* α-quartz SiO2(0001) with 9.7 F per nm², etch step (*O)2SiF2 + ClF3(g) → (*O)SiF3 + *OClF2 (ClF3 breaking the Si-O back bond), surface area of 1.44 nm² per cell: r²SCAN+rVV10 (remark: this method missed its lab check on barriers; a lower path may exist; other bonds change too) reverse barrier 0.60 eV